compound & space group & case & method & result \\
\hline
Ba$_2$TiSnO$_6$ & P4/mmm, no. 123 & +3.6% shear deformation between [001] and [110] & DFT (r2SCAN) & energy relative to the unstrained cell 6.306 meV/atom; shear stress 4.167 GPa \\
iron trigallide & P4$_2$/mnm, no. 136 & +2.25% shear deformation between [100] and [001] & DFT (r2SCAN) & energy relative to the unstrained cell 2.194 meV/atom; shear stress 2.015 GPa \\
Zr2GaB & R-3m & +0.5% biaxial strain in the (11-20) plane & SevenNet-l3i5 (machine-learned potential) & energy relative to the unstrained cell 0.413 meV/atom; mean in-plane stress, positive in tension 0.739 GPa \\
Na$_4$UO$_5$ & I4/m, no. 87 & +2.25% uniaxial deformation along [001] & DFT (r2SCAN) & energy relative to the unstrained cell 2.917 meV/atom; uniaxial stress, positive in tension 3.159 GPa \\